Simulation summary

When one HCl molecule on a defect-free, unsupported hexagonal SiO2 bilayer membrane is calculated with transition-state theory on rev-vdW-DF2 on r2SCAN+rVV10 geometries (remark: not checked against measurements; rough, by a factor of ten or more; no tunnelling), the log10 of the permeation rate per pore in s⁻¹ from the gas at 1 bar and 25 °C is -19.7 and the log10 of the permeation rate per pore in s⁻¹ from the gas at 1 bar and 400 °C is -5.9.
When one CH4 molecule on free-standing monolayer h-BN with a ten-atom hole (two fused rings) whose 8 rim atoms each carry one H (the relaxed defect's two sides differ, and one is called the upper) is calculated with transition-state theory on HSE06-D3(BJ) on r2SCAN+rVV10 geometries (remark: not checked against measurements; rough, by a factor of ten or more; no tunnelling), the log10 of the permeation rate per pore in s⁻¹ from the gas at 1 bar and 25 °C is -2.8 and the log10 of the permeation rate per pore in s⁻¹ from the gas at 1 bar and 400 °C is 2.4.